Computed values

According to DFT-r2SCAN, an O atom (bonded to 1 In, 1 Ga and 1 Zn; 2.72 Å from the defect) at interstitial H (charge +1; as a hydroxyl; nearest metals Zn at 2.5 Å, In at 2.8 Å, In at 2.8 Å, Ga at 3.0 Å and In at 3.1 Å) in amorphous InGaZnO4 (cooled at 270 K/ps) (remark: not checked against measurements; a learned potential made the glass; without the cell's charged background, about 0.2 eV higher per unit of positive charge; with the core hole its sign may differ) has an initial-state O 1s core-level binding energy shift relative to the O average in the defect-free film of -0.10 eV and an initial-state ΔBE(O 1s) vs. the same atom without the defect of 0.15 eV.